methylated amorphous SiO2 (a model of SiOCH), with 2.8 Si-CH3 and 1.4 OH per nm², reaction [C4H9O3P]H* + MoCl5 → [C4H9O3P]MoCl4* + HCl at a full inhibitor layer of butylphosphonic acid (bound by BuPO3H2 + OH* → PC4H10O3* + H2O; 0.7 per nm²), 1.45 nm² cell, gas at 10 Pa; transition-state theory on rev-vdW-DF2//r²SCAN+rVV10 (remark: not checked against measurements; one patch of a glass that a learned potential made; the slab may have a lower form; with estimated vibrations); Arrhenius activation energy referenced to the adsorbed state at 400 °C 0.83 eV; lg(k/s⁻¹) for the reaction starting from the adsorbed state, 400 °C 7.0; log10 of the reaction probability at 400 °C -1.7